Computed values

Compound, Case, Method, Remark, E_a (relative to the adsorbed state) [eV], E_TS − E(separated reactants) [eV], Reverse activation barrier measured from the adsorbed final state [eV], Effective energy barrier including the desorption step (largest climb from any state to any later state) [eV]
H-covered Si(100)-(2×1) at 1 ML (one H per dimer atom), "reaction Si-H* + Ru(EtCp)(dmpd) → Si-Ru(EtCp)* + Hdmpd (ligand exchange on a hydrogen-ended surface; dmpd = 2,4-dimethylpentadienyl), cell cross-section 1.18 nm² parallel to the surface", HSE06-D3(BJ)//r²SCAN+rVV10 with a ωB97M-V cluster correction, not checked against measurements, 1.62, 0.93, 1.62, 1.73